{"compound": "ZrPt3Se5Te3", "space_group": "P3m1, No. 156", "system": "(0001) in-plane biaxial strain of +2%, no out-of-plane cell relaxation", "method": "PBE+D3(BJ)", "electronic density of states near the Fermi level (within about 0.4 eV) [states/eV per atom]": 0.336, "strain energy [meV per atom]": 10.07, "direction-averaged in-plane stress σip (positive for tension) [GPa]": 3.409}